Calculated properties

With HSE06, we obtain for CaCl6Cr [R-3] (remark: without LO-TO splitting) a maximum zone-center phonon frequency (no LO-TO splitting) of 326 cm⁻¹.

With PET-OMat-S (machine-learned potential), we obtain for AsC2Hf4Mg [P-6m2] (remark: without LO-TO splitting) a maximum zone-center phonon frequency (no LO-TO splitting) of 558 cm⁻¹.

With SevenNet-l3i5 (machine-learned potential), we obtain for MnNi6 [C2/m] (remark: without LO-TO splitting) a maximum zone-center phonon frequency (no LO-TO splitting) of 290 cm⁻¹.

With PET-MAD-S 1.6 (machine-learned potential), we obtain for K5HCl4 [R-3m] (remark: without LO-TO splitting) a maximum zone-center phonon frequency (no LO-TO splitting) of 630 cm⁻¹.